{"compound": "rhombohedral AsIn₃S₃", "space_group": "R3m", "method": "r2SCAN", "mass per unit volume [g/cm^3]": 4.59, "decomposition energy ΔE_d (compound minus competing phases) [meV atom⁻¹]": 28, "E_coh [eV/atom]": 3.32}
{"compound": "Zn4TeSe3", "space_group": "Pmn21", "method": "r2SCAN+rVV10", "mass per unit volume [g/cm^3]": 5.46, "decomposition energy ΔE_d (compound minus competing phases) [meV atom⁻¹]": 16, "E_coh [eV/atom]": 2.91}
{"compound": "ZnBeO2", "space_group": "Pna21", "system": "temperature: 300, mass of: Be, mass: 65.4", "method": "Boltzmann equation in r2SCAN, with Be's mass set to 65.4", "relative coherence contribution to the lattice thermal conductivity at room temperature (BTE, r2SCAN, one element's mass changed) [%]": 1.51, "r2SCAN BTE 4ph share of heat-carrying phonon scattering at room temperature with mass substitution on one element [%]": 4.3, "mean free path Λ_50 at which the normalized cumulative κ_lat reaches 0.5 (r²SCAN BTE, one element's mass modified, T = 300 K) [nm]": 190.2, "lattice thermal conductivity along the a axis at room temperature from the Boltzmann transport equation in r2SCAN with the atomic mass of one element changed [W m-1 K-1]": 22.15, "r2SCAN lattice thermal conductivity κ_lat in the b direction at room temperature from the Boltzmann transport equation with one element's mass altered [W m-1 K-1]": 27.60, "κ_L along c at room temperature (r2SCAN BTE, mass of one atomic species changed) [W m-1 K-1]": 26.43}
{"compound": "triclinic bismuth cobalt oxide Bi₆CoO₁₂", "space_group": "P1̄", "method": "r2SCAN", "Debye-averaged speed of sound [km s⁻¹]": 2.17, "max. P-wave velocity V_P over all directions [km s⁻¹]": 4.08, "minimum acoustic velocity v_min over all propagation directions [km s⁻¹]": 1.55, "acoustic impedance Z (polycrystal) [MRayl]": 32.0, "amorphous limit of the lattice thermal conductivity at room temperature from the Cahill model [W m-1 K-1]": 0.66}